{"formula": "Eu4Sb2O", "sg": "I4/mmm, #139", "xc": "r²SCAN+rVV10", "local magnetic moment on Sb [μB]": -0.12, "local magnetic moment on O [μB]": -0.11}
{"formula": "NiMn2Ti3(PO4)6", "sg": "R3, #146", "xc": "r²SCAN+U", "local magnetic moment on Ni [μB]": 1.74}